Simulation summary

tetragonal Rb2N3I (P4/mbm, No. 127), Ge_N (5-fold site), 1 of 12 replaced by SevenNet-0 (machine-learned potential) -> substitution energy 1.89 eV
orthorhombic Ag2SrGeS4 (I222, No. 23), Cu_Ag, 1 of 8 replaced by r2SCAN -> substitution energy -0.02 eV
monoclinic fergusonite NbLuO4, S_O (3-fold site), 1 of 16 replaced by r2SCAN -> substitution energy 4.46 eV
La2Ru2GeSi (P4mm), Pb substituting for Si, 1 in 4 by r2SCAN -> substitution energy 1.53 eV